hybrid DFT (HSE06) gives Nb_Hf–In_Hf in monoclinic hafnia (lowest formation energy configuration for each q) (remark: not checked against measurements) a lowest eigenvalue of the elastic dipole tensor in charge state 0 (positive for lattice expansion) of -3.0 eV, a P_2 (q = 0), elastic dipole tensor eigenvalue with P_1 ≤ P_2 ≤ P_3 (positive for expansion) of -1.2 eV and an elastic dipole tensor, max. principal value (q = 0, > 0 for expansion) of 1.2 eV.
DD-r²SCAN predicts that Ga_Al–C_O in sapphire (aluminum oxide) (lowest formation energy configuration for each q) (remark: the supercell may bias an open shell's anisotropy; not checked against measurements) has a lowest eigenvalue of the elastic dipole tensor in charge state 0 (positive for lattice expansion) of 10.3 eV, a P_2 (q = 0), elastic dipole tensor eigenvalue with P_1 ≤ P_2 ≤ P_3 (positive for expansion) of 10.5 eV and an elastic dipole tensor, max. principal value (q = 0, > 0 for expansion) of 20.9 eV.
DD-r²SCAN predicts that Zn_Ga–Zn_Ga in wurtzite gallium(III) nitride (P6_3mc, No. 186) (lowest formation energy configuration for each q) (remark: not checked against measurements) has a lowest principal value of the elastic dipole tensor for q = -1, E_F = E_VBM (positive = expansive) of -0.3 eV, a middle of the three eigenvalues of the elastic dipole P, charge state q = -1, Fermi level pinned at the VBM, P > 0 for expansion of 5.8 eV and a largest eigenvalue of the defect force-dipole tensor at charge -1, with the Fermi level at the valence band edge (positive when the defect expands the lattice) of 9.0 eV.